platinum nickel aluminum arsenide (PtNiAlAs) [No. 31] was studied in DFT (PBE), where its DOS near EF (about ±0.2 eV) equals 0.318 states/eV per atom.
lithium zinc boride (LiZn₃B) [No. 191] (at 6 GPa) was studied in DFT (PBEsol) (remark: doubtful), where its DOS near EF (about ±0.2 eV) equals 0.236 states/eV per atom.
MoGeC₂ [No. 156] (+1.5% uniaxial strain along [0001]) was studied in DFT (PBEsol), where its DOS near EF (about ±0.2 eV) equals 0.432 states/eV per atom, its E(ε) − E(0) equals 2.917 meV atom⁻¹ and its applied uniaxial stress (σ > 0 for tension) equals 5.015 GPa.
Within DFT-LDA, niobium zirconium oxide (NbZr₂O₆) [No. 164] is found to have a DOS near EF (about ±0.2 eV) of 0.741 states/eV per atom.
Ba2RuTaO6 [P4/mmm] was studied in MS2, where its DOS near EF (about ±0.2 eV) equals 0.205 states/eV per atom, its DOS spin polarization near EF equals -70.64 % and its max. atomic spin moment ms equals 0.792 Bohr magnetons.
Within RPBE, the Ti-Ru-Ir-Al compound Ti₂Ru₄IrAl₃ [No. 99] (-1.6% biaxial strain in the (001) plane) is found to have a DOS near EF (about ±0.2 eV) of 0.448 states/eV per atom.
Within DFT-LDA, NbS₂ (niobium disulphide) [No. 136] is found to have a DOS near EF (about ±0.2 eV) of 0.517 states/eV per atom.
strontium titanium zirconium oxide (SrTi₂ZrO₆) [No. 155] was studied in DFT (PBE), where its DOS near EF (about ±0.2 eV) equals 0.422 states/eV per atom, its DOS spin polarization near EF equals 62.12 % and its max. atomic spin moment ms equals 0.519 Bohr magnetons.
SrSnPb2 [P4/mmm] (at 1 GPa) was studied in DFT (r2SCAN) (remark: doubtful), where its DOS near EF (about ±0.2 eV) equals 0.364 states/eV per atom and its average Fermi velocity equals 5.047 10⁵ m/s.
Within DFT (PBEsol), L12 ScGa3 [Pm-3m] (on the lattice of ScAl3) is found to have a DOS near EF (about ±0.2 eV) of 0.414 states/eV per atom and an average Fermi velocity of 6.906 10⁵ m/s.
Within PBE+D3(BJ), HfTiSe₂Te₂ [No. 156] (-1.5% biaxial strain in the (0001) plane, other dimensions held) is found to have a DOS near EF (about ±0.2 eV) of 0.366 states/eV per atom, an E(ε) − E(0) of 4.606 meV atom⁻¹ and a ⟨σ∥⟩ (tension positive) of -1.814 GPa.
Within DFT (r2SCAN), the Ti-Ta-W-Mo compound TiTaW₂Mo₄ [No. 123] (+2.25% biaxial strain in the (001) plane) is found to have a DOS near EF (about ±0.2 eV) of 0.581 states/eV per atom.
Within TPSS, barium bismuth tantalum oxide (Ba₂BiTaO₆) [No. 123] (at 16 GPa) is found to have a DOS near EF (about ±0.2 eV) of 0.116 states/eV per atom.
Within vdW-DF-cx, the Be-Hf compound Be₅Hf [No. 191] is found to have a DOS near EF (about ±0.2 eV) of 0.230 states/eV per atom.
Within rev-vdW-DF2, Ti₂SSe₂Te [No. 156] (-1.5% biaxial strain in the (0001) plane) is found to have a DOS near EF (about ±0.2 eV) of 0.614 states/eV per atom, an E(ε) − E(0) of 4.092 meV atom⁻¹ and a ⟨σ∥⟩ (tension positive) of -1.853 GPa.
the Ta-Ag compound TaAg₃ [No. 221] (+3% uniaxial strain along [111]) was studied in LAK, where its DOS near EF (about ±0.2 eV) equals 1.630 states/eV per atom.